First-principles data

| Formula | Symmetry | System | Method | Result | lab value |
|---|---|---|---|---|---|
| KI | Fm-3m | - | r2SCAN | mass density 3.09 g cm⁻³; cohesive energy (E_coh) 2.76 eV atom⁻¹ | density 3.13 g/cm³ (B1), cohesive energy 2.71 eV per atom (NaCl structure) |
| 10H-zinc(II) sulfide | - | - | PBE | mass density 4.01 g cm⁻³; decomposition energy ΔE_d (compound minus competing phases) -543 meV atom⁻¹; cohesive energy (E_coh) 2.91 eV atom⁻¹ | ZnS (phase not stated): density 4.09 g/cm³ (300 K); ZnS (zinc blende, F-43m): cohesive energy 609 kJ/mol |
| Th2MnN3 | Immm, No. 71 | - | r2SCAN | largest local moment 2.39 μ_B; μ_0M 0.00 T; absolute spin polarisation at the Fermi level 0.0 %; ferromagnetic stabilization energy relative to the lowest competing magnetic order -75 meV per magnetic atom | - |
| K2(HF)4F2·H2O | C2, No. 5 | - | r2SCAN+rVV10 | mass density 1.93 g cm⁻³; cohesive energy (E_coh) 3.56 eV atom⁻¹ | - |
| Co2BaKO4 | I-4, No. 82 | - | HSE06 | computed band gap E_g 2.4 eV | - |
| LaRhSbO6 | P312 | - | r2SCAN | heat of formation -2.0 eV atom⁻¹ | - |
| zinc hydroxide fluoride | P3m1, No. 156 | - | r2SCAN+rVV10 | magnetization M 0.0 μB per atom | - |
| MnAsF8 | C2, No. 5 | - | r2SCAN+U+rVV10 | largest local moment 3.13 μ_B; μ_0M 0.00 T; ferromagnetic stabilization energy relative to the lowest competing magnetic order -1 meV per magnetic atom | - |
| BaCsCl3 | Pnma, No. 62 | - | DD-r2SCANH with spin-orbit coupling | excess of the smallest direct bandgap over the fundamental bandgap at the DD-r2SCANH level 0.00 eV | - |
| rhenium(IV) fluoride | Fdd2, No. 43 | - | r2SCAN+rVV10 | heat of formation -2.2 eV atom⁻¹ | - |
| Na3AsF6 | C2/m | - | r2SCAN | computed lowest direct bandgap 5.53 eV | - |
| ordered W0.8Mo0.2C | P-6m2, No. 187 | compare: mixture | PBE | equilibrium volume V_0 (GGA-PBE) 10.50 Å^3/atom; formation energy (DFT-PBE) -0.140 eV atom⁻¹ | - |